Simulation summary

Formula & Space group & System & Method & Work function [eV] \\
\hline
tetragonal Mo$_4$W$_2$Nb & I4mm, #107 & (100) surface, slab thickness = 4.7 Å & HSE & 3.79 \\